| formula | space group | case | functional | remark | result |
|---|---|---|---|---|---|
| Sr4OSe3 | R-3m | - | r2SCAN+D3(BJ) | without LO-TO splitting | highest optical phonon frequency at Γ 312 cm-1 |
| Na2LaTlI6 | R3 | - | r2SCAN+D4 | - | heat of formation -1.6 eV/atom |
| AgCuGeS3SeSr | P1 | pressure: 4 GPa | DFT-r2SCAN | - | wavenumber of the lowest-lying optical phonon at the Brillouin zone centre (negative if imaginary) 32.58 cm-1 |
| AsBi2H3Sr3Zn3 | R3 | - | DFT (LDA) | - | average electron effective mass 0.08 m₀ |